First-principles data

Formula  Functional  Minimum adsorbate–surface P–Ni distance [angstrom]  max. F-P bond length (adsorbate) [angstrom]
Al/Ni-terminated NiAl(110) with adsorbed PF3  rev-vdW-DF2  2.08  1.59